Crystal & Symmetry & Case & Theory & E_vac − E_VBM (HSE06) [eV] & HSE06 electron affinity [eV] \\
\hline
(010)-oriented Nb₂CaO₄ surface & #57 & - & HSE06, as a correction to r2SCAN+rVV10 & 1.97 & -0.14 \\
ScCl3 & R-3 & (0001) surface & HSE06, as a correction to r2SCAN+rVV10 & 8.90 & 3.74 \\
LaGaTe2 & R-3m & (10-14) surface & HSE06, as a correction to r2SCAN+rVV10 & 3.92 & 3.13 \\
(01-12)-oriented HgBaO₂ surface & #166 & - & HSE06, as a correction to r2SCAN+rVV10 & 5.48 & 1.49 \\